Within LDA, Nb2TaMo (C2/m, No. 12) is found to have a density of states within about 0.2 eV of the Fermi level of 1.071 states/eV per atom and a mean Fermi velocity of 5.616 10⁵ m/s. MgSn8 (I4/mmm) was studied in HSE06, where its volume equals 26.4 Å³ per atom. Within HSE06+D3, LiO2Cl (Cmcm, No. 63) (pressure: 3 GPa) is found to have a lowest optical phonon at the zone centre (negative if imaginary) of 44.35 cm⁻¹. Nb3Mo2Rh (P4/mmm, No. 123) was studied in PET-OMAD-S (machine-learned potential), where its energy of formation equals -0.21 eV per atom. Within r²SCAN, CsZnInBr2Cl4 (C2, No. 5) is found to have a static permittivity of 7.4. Within MACE-MPA-0 (machine-learned potential), TaRu2Al3 (P4mm, No. 99) is found to have an energy of formation of -0.57 eV per atom. Measurements on SiO2 (alpha quartz, P3121) at ambient pressure find a C44 of 57.94 GPa (single crystal). Measurements on SiO2 (alpha-quartz, P3121) at ambient pressure find a Debye temperature of 572 K (single crystal, 298 K, from elastic constants). Measurements on SiO2 (quartz, P3121) at ambient pressure find a Poisson's ratio of 0.08 and a longitudinal speed of sound of 5736 m/s. Measurements on SiO2 (α-quartz, P3121) at ambient pressure find a transverse speed of sound of 3.94 km/s. alpha-quartz silicon dioxide (pressure: 3 GPa) was studied in PET-OMAD-S (machine-learned potential), where its elastic constant C44 equals 54.93 GPa, its Poisson's ratio (Hill average) equals 0.173, its longitudinal speed of sound in a polycrystal equals 5.972 km/s, its transverse speed of sound in a polycrystal equals 3.754 km/s and its elastic Debye temperature equals 538.8 K. Within Stillinger-Weber (force field), Hg3ZnSTe3 (R3m, No. 160) is found to have an elastic constant C44 of 14.72 GPa, a Poisson's ratio (Hill average) of 0.350, a longitudinal speed of sound in a polycrystal of 3.089 km/s, a transverse speed of sound in a polycrystal of 1.483 km/s and an elastic Debye temperature of 159.9 K. Y6SnGeC2 (Fm-3m, No. 225) was studied in HSE06, where its energy of formation equals -0.73 eV per atom. Zr4SnPN2 (P-6m2, No. 187) was studied in r2SCAN+SOC, where its calculated band gap equals 0.00 eV. Within mBEEF, Sn4AsI2Br3 (C2/m, No. 12) is found to have a mean electron mass of 0.19 electron masses. Within PBEsol, anti-CdI2-type Ti2O (P-3m1) (+1.5% shear strain between [11-20] and [1-100]) is found to have a density of states within about 0.2 eV of the Fermi level of 0.363 states/eV per atom, a mean Fermi velocity of 3.675 10⁵ m/s, an energy relative to the unstrained cell of 1.085 meV/atom and a shear stress of 1.953 GPa. Within r2SCAN+D3(BJ), Ga2PbBr6 (R3, No. 146) is found to have an energy of formation of -1.12 eV per atom. Within PET-OMAD-S (machine-learned potential), Sc2InY2N5 (I4mm, No. 107) is found to have an energy of formation of -1.49 eV per atom. Within PET-OMAD-S (machine-learned potential), Ag2Ga2GeO6 (C2/m, No. 12) (remark: without LO-TO splitting) is found to have a top optical phonon of 644 cm⁻¹. Within HSE03+SOC, FrLaO2 (P6_3/mmc, No. 194) (remark: without LO-TO splitting) is found to have a top optical phonon of 431 cm⁻¹.